Calculated properties

Q: What does r2SCAN give for the (10-11) surface plane of CaCu5-type Pt₅Sr (terminated by Pt over Pt and SrPt₂ and, on the other side, terminated by Pt over SrPt₂)?
A: The avg. surface energy γs is 1.76 J m⁻² and the mean direction-averaged surface stress (tensile positive) is 1.5 N/m.

Q: What does r2SCAN give for the (0001) surface plane of Ru₂BiO₆ (P-31m, #162) (terminated by Bi over 3 O and, on the other side, terminated by 3 O over 2 Ru)?
A: The avg. surface energy γs is 0.88 J m⁻² and the mean direction-averaged surface stress (tensile positive) is 0.7 N/m.

Task: estimate the r2SCAN result for the (10-11) surface plane of VSnO₂ (R-3m, #166) (terminated by Sn over O and, on the other side, terminated by O over V).
Answer: avg. surface energy γs 0.81 J m⁻² and mean direction-averaged surface stress (tensile positive) 1.4 N/m

Q: What does r2SCAN give for the (001) surface of Sc4Mg3Ga (P4/mmm) (ending in Sc over Ga and, on the other side, ending in Mg over Sc)?
A: The avg. surface energy γs is 1.11 J m⁻² and the mean direction-averaged surface stress (tensile positive) is 1.3 N/m.

Q: What does r2SCAN give for the (01-12) surface plane of In₂Ni₃S₂ shandite (terminated by NiIn₂ over S and, on the other side, terminated by S over 2 Ni)?
A: The avg. surface energy γs is 0.89 J m⁻² and the mean direction-averaged surface stress (tensile positive) is 0.9 N/m.

Task: estimate the r2SCAN result for the (110) surface plane of AuCu₂PSe₄ (I-42m, #121) (terminated by AuPSe₂ over Se and, on the other side, terminated by Se over 2 Cu).
Answer: avg. surface energy γs 0.27 J m⁻² and mean direction-averaged surface stress (tensile positive) 0.8 N/m

Q: What does r2SCAN give for the (100) surface plane of IrErSi (Pnma, #62) (terminated by Ir over Si and, on the other side, terminated by 2 Er over Ir)?
A: The avg. surface energy γs is 1.95 J m⁻² and the mean direction-averaged surface stress (tensile positive) is 2.4 N/m.

Task: estimate the r2SCAN result for the (11-1) surface of Zn2Ge2AsP3 (C2) (ending in ZnGeP2 over ZnGeAsP and, on the other side, ending in ZnGeAsP over ZnGeP2).
Answer: avg. surface energy γs 0.85 J m⁻², unoccupied surface-state position below the conduction band edge 0.76 eV and mean direction-averaged surface stress (tensile positive) 0.7 N/m

Q: What does r2SCAN give for the (001) surface plane of Ni₃SnP₄O₁₆ (Pm, #6) (terminated by O over P, O, 2 O, Ni, Ni, 2 O, O, P, O, O, P, O, 2 O and Sn and, on the other side, terminated by O over P, O, 2 O and Ni) (remark: The electron affinity lies outside the usual range, so it may be wrong)?
A: The avg. surface energy γs is 0.85 J m⁻² and the mean direction-averaged surface stress (tensile positive) is 0.7 N/m.

Q: What does r2SCAN give for the (001) surface plane of Sn₄Zn₂Ca₃ (C2/m, #12) (terminated by Ca over ZnSn and, on the other side, terminated by Sn over Ca)?
A: The avg. surface energy γs is 0.66 J m⁻² and the mean direction-averaged surface stress (tensile positive) is 1.1 N/m.

Task: estimate the r2SCAN result for the (11-20) surface plane of Al₃NiSc₃Ge₂ (P-62m, #189) (terminated by Al over 2 Sc and, on the other side, terminated by 2 Al over NiGe₂).
Answer: avg. surface energy γs 1.35 J m⁻² and mean direction-averaged surface stress (tensile positive) 0.9 N/m

Task: estimate the r2SCAN result for the (11-21) surface plane of InAuNd (P-62m, #189) (terminated by a half layer of AuIn over Nd and, on the other side, terminated by a half layer of AuIn over 2 Au).
Answer: avg. surface energy γs 1.09 J m⁻² and mean direction-averaged surface stress (tensile positive) 1.0 N/m

Task: estimate the r2SCAN result for the (100) surface plane of Al₈Fe₄Y (I4/mmm, #139) (terminated by Al over Al and 4 Fe and, on the other side, terminated by YAl₄ over Al).
Answer: avg. surface energy γs 1.64 J m⁻² and mean direction-averaged surface stress (tensile positive) 1.3 N/m

Q: What does r2SCAN give for the (100) surface plane of IrRu₂Nb (P4/mmm, #123) (terminated by NbRu over RuIr and, on the other side, terminated by RuIr over NbRu)?
A: The avg. surface energy γs is 3.15 J m⁻² and the mean direction-averaged surface stress (tensile positive) is 3.4 N/m.

Task: estimate the r2SCAN result for the (10-10) surface plane of Cu₂BaGeS₄ (P3₁21, #152) (terminated by a half layer of S over Ge and, on the other side, terminated by a half layer of S over S and Cu).
Answer: avg. surface energy γs 0.58 J m⁻², energy of occupied surface states above the valence band maximum 0.16 eV, unoccupied surface-state position below the conduction band edge 0.31 eV and mean direction-averaged surface stress (tensile positive) 0.3 N/m

Task: estimate the r2SCAN result for the (101) surface of Er5Au2Bi (I4/mcm) (ending in half a plane of Er over Er and Er and, on the other side, ending in half a plane of Er over Au).
Answer: avg. surface energy γs 1.24 J m⁻² and mean direction-averaged surface stress (tensile positive) 0.5 N/m